* monoclinic Cd2ZnS3 (C2): PBEsol formation enthalpy -0.70 eV/atom
* Rb2BiAsO6 (Fm-3m): LDA formation enthalpy -1.23 eV/atom
* MoSi2-type Hf2Cu (I4/mmm): PBEsol (remark: doubtful: it includes the strain energy of another functional's geometry) formation enthalpy -0.15 eV/atom
* tetragonal FeNi3ZnAl3 (P4mm): SevenNet-0 (machine-learned potential) formation enthalpy -0.50 eV/atom